## Pd3AgAu2O6 (space group P2/m)
MACE-MPA-0 (machine-learned potential) results
B0: 117 GPa

## monoclinic ethanedioic acid (C2H2O4) (space group P2_1/c), 2 GPa
r²SCAN+D3(BJ) results
longest center-to-vertex distance in the O coordination polyhedron: 1.222 Å
(V − V0)/V0: -7.809 %

## trigonal AlGaNP (space group P3m1), constrained to the GaAlNAs lattice
SevenNet-l3i5 (machine-learned potential) results
wavenumber of the lowest-lying optical phonon at the Brillouin zone centre (negative if imaginary): 67.45 cm⁻¹

## ScTiCu4Al2 (space group P4/mmm)
optB88-vdW results
formation energy from the elements: -0.4 eV per atom